Calculated properties

Compound & Symmetry & System & Theory & Remark & Result \\
\hline
one arsenic atom incorporated on the silicon sublattice in the outermost plane of the silicon-terminated (021) face of ZrSi$_2$ & - & axes c < a < b & r²SCAN+rVV10 on rescaled rev-vdW-DF2 geometries & the same calculation in rev-vdW-DF2 missed its lab check on pure metals & substitutional incorporation energy (As source: gaseous AsH$_3$ minus 3/2 H$_2$, Si sink: crystalline Si) -1.91 eV; E$_{seg}$ (vs. equivalent site 5.6 Å deep, negative when this site is preferred) -1.29 eV \\
bare monoclinic ZrO2(-111) & - & reaction ZnEt2 → ZnEt* + Et* (dissociative adsorption), 1.33 nm² cell & r²SCAN+rVV10 & the saddle may be that of another motion; charges from the smooth valence density & total atomic charge from Bader analysis of the atoms that came from the gas, at the TS 0.10 e \\
gaseous GaMe3(py)⁻ & - & doublet, anion of: trimethyl(pyridine)gallium & ωB97X-D3(BJ) & - & Ga–C distance (center to ligand) 2.019 Å; d(Ga–N) 1.998 Å; smallest ∠(C–Ga–C) 112 deg; largest angle subtended at Ga by two C atoms 113 deg; θ$_{min}$(C–Ga–N) 105 deg; widest angle at gallium between Ga–C and Ga–N bonds 106 deg \\
hydroxylated wurtzite ZnO(0001), with 5.6 bridging OH per nm² & - & band of the O-H stretch of OH bonded to three Zn (3 modes per cell) at the reacting site before the step O-H* + HfCl4 → O-HfCl3* + HCl, 1.1 nm² cell & DFT (PBEsol) & such values missed their lab check in r2SCAN+rVV10; the slab has an unscreened polarization field & harmonic vibrational frequency (intensity-weighted average) 3704 cm⁻¹ \\
FeF3(01-12) at its fivefold site & - & reaction Fe(CH3)3* → Fe vacancy + Fe(CH3)3(g) at a top Fe atom (originally bonded to 5 F), 1.33 nm² cell & r²SCAN+rVV10 & not checked against measurements; a state may be metastable; its electronic state is in doubt & energy required for desorption of the etch product 3.82 eV \\
Al8SbAs7 & F-43m & interstitial P, an ordered alloy & DD-RSH-CAM & a lower state may be missing; a further charge may be stable; this method missed its lab check & lowest stable defect charge state -1 e \\
aqueous half-reaction [Ce(C6H5O7)(H2O)5]⁺ + H2O + e⁻ ⇌ [Ce(C6H5O7)(H2O)6] & - & ligand, in any protonation state: citrate & ωB97M-V/SMD//B3LYP-D4 with 12 explicit outer waters & the method's mean absolute error on like measurements is 0.19 V & standard reduction potential vs. SHE 1.45 V \\
amorphous In-Ga-Zn oxide (In:Ga:Zn = 1:4:1) & - & O atom (bonded to 1 In, 1 Ga and 1 Zn; 3.86 Å from the defect) at an O vacancy (charge +2; the missing O was bonded to 2 Ga and 1 Zn; nearest metals Ga at 1.9 Å, Zn at 2.1 Å, Ga at 2.6 Å, Ga at 3.4 Å and Ga at 3.4 Å) & HSE06 on r²SCAN geometries & such values missed their lab check; a learned potential made the glass; includes a lasting rearrangement of the glass & ¹⁷O quadrupole coupling constant (C_Q) 5.83 MHz \\
ZrO$_2$:(Sc,Cl) in the polar Pca2₁ phase, 3.12% cation-site Sc and 1.56% anion-site Cl & - & stress-free, one quasi-random Zr31ScO63Cl cell, uniform polarization reversal with oxygen crossing the cation planes, through Pbcm & HSE06 on r²SCAN+rVV10 geometries & - & calculated energy band gap (at the transition state) 5.4 eV \\
fourth transition state in the aqueous cleavage of the Si-O bond of Si(OH)3-OH by water (helped by HF) & - & 3 further explicit waters, etchant at 1 mol/L, associative path; at this point: Si-O breaks and H transfer & ωB97M-V/SMD//B3LYP-D4 & - & Wiberg bond index (WBI) for the Si-O bond to the departing group 0.22; IAO atomic charge at the Si centre 1.91 e; IAO charge on the leaving O -0.74 e \\
the reaction AlCl3* → AlCl2* + Cl* on Al-terminated Al3Ta(110) precovered with 8.6 CH3 per nm² & - & 1.4 nm² cell & optB88-vdW//rev-vdW-DF2 & the same calculation in rev-vdW-DF2 missed its lab check on clean surfaces' barriers; an adsorbed state may be short-lived; the layer has a lower arrangement that the search missed; no saddle was found on the path & energy of the highest point on the proposed path relative to the adsorbed reactant 2.10 eV \\
amorphous Ga-Zn-O with Ga:Zn = 5:1 & - & O atom (bonded to 3 Ga; to 4 Ga without the defect; 2.93 Å from the defect) at an O vacancy with one H 2.1 Å away (charge -1; as H on metal; the missing O was bonded to 3 Ga; the metals nearest to the vacant site are Ga at 1.5 Å, Ga at 1.7 Å, Ga at 2.5 Å, Ga at 3.5 Å and Zn at 3.5 Å) & HSE06 on r²SCAN geometries & such values missed their lab check; a learned potential made the glass; metals trap two of the electrons & ¹⁷O quadrupole coupling constant (C_Q) 4.07 MHz \\
sulfur-substituted ZnO in the layered hexagonal structure held planar, with 2.08% of anion sites occupied by S & - & stress-free, Zn48O47S cell & r²SCAN+rVV10 & - & Q$_{Bader}$(Zn), mean 1.30 e; Q$_{Bader}$(O), mean -1.31 e; Q$_{Bader}$(S), mean -1.01 e \\
H-terminated GaN(0001) apart from the reaction site & - & reaction SiH2Cl2(g) + NH2* → NH(SiH2Cl)* + HCl(g) (exchange with a surface group; the molecule's Si atom gives one of its own H atoms to the leaving group, and takes the surface's) at a surface Ga atom, H on three top atoms in four, a neighbouring Ga bears H, 1.05 nm² cell & RPBE//r²SCAN+rVV10 & not checked against measurements; a barrierless path may exist; a higher saddle may lie on the way; other bonds change too; the products lie above the transition state; the saddle covers only a later part of the step; the surface rearranged as it relaxed & ΔE‡ (from the start of the path) 1.40 eV; ΔE‡ measured from the infinitely separated reactants 0.44 eV \\
trimolybdenum silicide (Mo$_3$Si) & Pm$\bar{3}$n, cubic & migration of the Mn interstitial & optB86b-vdW on r²SCAN geometries & not checked against measurements & barrier to long-range 3D migration 0.94 eV; dissolution energy of Mn at the rate-limiting saddle point (reference: bulk manganese) 5.71 eV \\
SiCl$_2$I$_2$(ads) → SiCl$_2$I(ads) + I(ads) on NiSi(010) (Ni/Si termination, b < a < c) & - & - & RPBE//rev-vdW-DF2 & the reactant is unbound in this method, so this means little & E$_{TS}$ − E$_{IS}$, with the adsorbed reactant as initial state 0.23 eV \\
bixbyite diindium trioxide & - & substitutional Mo impurity at the In site paired with the O self-interstitial, in its lowest form at each charge & DD-r²SCAN & the supercell may bias an open shell's anisotropy; not checked against measurements & biaxial strain coefficient of the defect formation energy ((001) plane, tensile positive), lowest value over all orientations, charge state 0 -25 meV/%; upper bound over defect orientations of the formation energy change per unit tensile biaxial strain in the (001) plane, defect charge 0 -11 meV/%; strain derivative of the defect formation energy for uniaxial stress along [110] (tensile strain positive), charge state 0, minimum over defect orientations -42 meV/%; dE_f/dε for uniaxial stress ∥ [110] (ε > 0 in tension, q = 0, max. over orientations) 35 meV/% \\
clean Cu(111) dosed with 9.1 Cl atoms per nm² & - & one impact of a neutral 35 eV Ar atom, incident along the normal, on a line that passes 0.84 Å from Cl 1.6 Å above the top and 0.17 Å from Cu 0.4 Å below the top, slab at 0 K, at the moment of the greatest force on the projectile & r²SCAN molecular dynamics & one trajectory, not a mean & force experienced by the projectile 31.3 eV/Å; instantaneous projectile kinetic energy 17.81 eV \\
isolated Ni adatom on graphene under 1.5% biaxial tensile strain & - & - & DFT (PBEsol) & the same calculation in r2SCAN+rVV10 missed its lab check on metal adatoms & energy of adsorption from the free atom (negative for stable adsorption) -2.274 eV \\
HfBr$_4$(a) → HfBr$_3$(a) + Br(a) on HfN(100)-Hf/N & - & - & r²SCAN+rVV10//rev-vdW-DF2 & this method puts whole depositions too far uphill & reaction energy with each species adsorbed separately 0.51 eV \\
HfZrO4 & Pc & Al on Hf's site next to N on O's site, polar orthorhombic phase, Hf and Zr in alternate (001) planes, charge -1, spin 1/2, on the O site with 2 Hf and 1 Zr at a mean 2.11 Å, about C1 symmetry, nucleus: Hf with 6 O at 2.02 to 2.32 Å and 1 N at 2.23 Å, 2.23 Å from the atom with the most spin & PBEsol on HSE06 geometries & this charge is never the stable one; the isotropic part lacks core polarization & ¹⁷⁷Hf Fermi contact hyperfine interaction -16.7 MHz; ¹⁷⁷Hf dipolar HFC A$_{dip}$ (A∥ = A$_{iso}$ + 2A_dip) -0.57 MHz \\
Si adatom on the Si termination of C11b-WSi$_2$(112) & - & top atoms shifted to the lowest form found in the cut's own cell & RPBE & not checked against measurements; this form of the face wouldn't be stable in equilibrium; may not be converged with the cell's size & effective energy of formation at 300 °C with respect to the bulk stoichiometric crystal 0.01 eV \\
cubic boron monoarsenide & - & interstitial Ru, in the lowest form on its migration path & DFT (PBEsol) & not checked against measurements & isotropic elastic dipole in charge state 0 (positive for lattice expansion) 13.1 eV \\
third saddle point along the neutral hydrolysis path of the Si-O bond of SiF$_3$-OSi(OH)$_3$ (cluster model for SiO$_2$) in water & - & no further explicit waters, etchant at 1 mol/L, associative path; at this point: Si-O breaks & B3LYP-D4/C-PCM & - & internuclear distance of the scissile Si–O bond to the leaving group 2.221 Å; imaginary frequency magnitude 134 cm⁻¹ \\